Simulation summary

crystal & symmetry & case & theory & remark & result \\
\hline
Sr2BN2F & Pnma & vacant B site & r2SCAN with HSE06 band edges & - & (2+/+) thermodynamic transition level above the valence band edge 0.89 eV; (2+/+) thermodynamic transition level below the conduction band edge 2.85 eV; (+/0) thermodynamic transition level above the valence band edge 2.45 eV; (+/0) thermodynamic transition level below the conduction band edge 1.29 eV; (0/-) thermodynamic transition level above the valence band edge 2.78 eV; (0/-) thermodynamic transition level below the conduction band edge 0.96 eV \\
Ag2CdSiSe2S2 & C2 & interstitial Ag diffusion, ion charge: 1, path: the easiest & r2SCAN on a learned potential's paths & - & diffusion barrier 0.10 eV \\
CdZnSe2 & I-42d & interstitial Se & r2SCAN+rVV10 with HSE06 band edges & - & (2+/+) thermodynamic transition level above the valence band edge 0.15 eV; (2+/+) thermodynamic transition level below the conduction band edge 1.75 eV; (+/0) thermodynamic transition level above the valence band edge 0.37 eV; (+/0) thermodynamic transition level below the conduction band edge 1.53 eV \\
K3B6O10Br & R3m & Br on the O site, crystallographic site 9b, atomic coordinates (0.22, 0.78, 0.49) & r2SCAN with HSE06 band edges & - & (+/-) thermodynamic transition level above the valence band edge 4.15 eV; (+/-) thermodynamic transition level below the conduction band edge 2.50 eV \\
SrSn(PO4)2 & C2/c & - & r2SCAN with HSE06 band edges & only lower bounds & n-type Fermi-level limit below the conduction band edge 0.96 eV \\
Li3NbO4 & I-43m & Er on Li's site & hybrid DFT (HSE06) & - & spectral width of the emission at T = 300 K (h⁺ capture, initial q = +1) 0.74 eV \\
Cu0.254Pt0.746 & Fm-3m & configurationally random alloy & DFT (r2SCAN) & - & alloy formation energy relative to the end members -92.1 meV/atom; alloy interaction parameter -0.486 eV per shared site; calculated density 18.56 g/cm3; deviation from Vegard's law, (V − V_Vegard)/V_Vegard 1.5 % \\
ZnAlPSe & R3m & substitutional C impurity at the P site & r2SCAN with HSE06 band edges & - & (0/-) thermodynamic transition level above the valence band edge 0.09 eV; (0/-) thermodynamic transition level below the conduction band edge 2.82 eV \\
half-Heusler ScPdSb & - & substitutional N impurity at the Sb site & r2SCAN with HSE06 band edges & further charges may be stable & zero-phonon energy for electron capture at a centre of charge -1 0.24 eV; lattice reorganization energy λ (e⁻ capture, initial q = -1) 0.06 eV; luminescence band maximum for radiative capture of an electron by the defect with charge -1 0.18 eV; spectral width of the emission at T = 300 K (e⁻ capture, initial q = -1) 0.13 eV \\
CeFe2Al10(111) surface & Cmcm & terminated by half a plane of Fe, with Al beneath & DFT (r2SCAN) & - & mean in-plane tensile surface stress 0.9 N/m \\
Zn2OS & I-42d & substitutional Li impurity at the Zn site, growth conditions most conducive to defect formation & r2SCAN with HSE06 band edges & further charges may be stable & midgap formation energy 0.84 eV \\
RbTi2Br9 & P2/c & O on Br's site, site 2f at 0.5 0.46 0.25 & r2SCAN+rVV10 with HSE06 band edges & - & unpaired-spin count for q = +1 0.00; unpaired-spin count for q = 0 1; unpaired-spin count for q = -1 0.00 \\